r²SCAN+rVV10+SOC run on SnGe4Si [P1], arsenic on the tin site (next to 2 Ge and 2 Si), 1 in 4 finished: density of states within about 0.4 eV of the Fermi energy = 0.158 states/eV per atom
SG4 run on Sn2CuAu [P1], neutral interstitial tin, 24-atom cell finished: density of states within about 0.4 eV of the Fermi energy = 0.372 states/eV per atom
DFT-HSE06 run on B2 AlPd [Pm-3m], hafnium on the palladium site, 12.5% Hf finished: density of states within about 0.4 eV of the Fermi energy = 0.247 states/eV per atom
r²SCAN+SOC run on GaTi2C [R-3m], neutral titanium antisite on the gallium site, 28-atom cell finished: density of states within about 0.4 eV of the Fermi energy = 0.535 states/eV per atom
r²SCAN+D3(BJ)-ATM run on AgBrCl, neutral silver vacancy in a sheet, 36-atom cell finished: density of states within about 0.4 eV of the Fermi energy = 0.694 states/eV per atom
BEEF-vdW run on GaIr2YSi [P4/nmm] finished: density of states within about 0.4 eV of the Fermi energy = 0.516 states/eV per atom
DFT-r2SCAN run on BiInAg2Sn [P3m1] finished: density of states within about 0.4 eV of the Fermi energy = 0.364 states/eV per atom
DFT-HSE06 run on Ga6Co5 [C2/m] finished: density of states within about 0.4 eV of the Fermi energy = 0.291 states/eV per atom
DFT-HSE06 run on Pt3In2 [P63/mmc], Ag substituting for In (site 2 of 3), 1 in 16 finished: density of states within about 0.4 eV of the Fermi energy = 0.249 states/eV per atom
DFT-r2SCAN run on Pt2Si [P-62m], germanium on the silicon site (site 1 of 2), 11.1% Ge (remark: doubtful: the cells may differ in a second way, such as a distortion that only some of them made, so their differences needn't come from the stated change) finished: density of states within about 0.4 eV of the Fermi energy = 0.168 states/eV per atom
WC run on Al4PdPt3Ca2 [P-4m2] finished: density of states within about 0.4 eV of the Fermi energy = 0.487 states/eV per atom
DFT (LDA) run on δ′-Ti2N [I4_1/amd] finished: density of states within about 0.4 eV of the Fermi energy = 0.465 states/eV per atom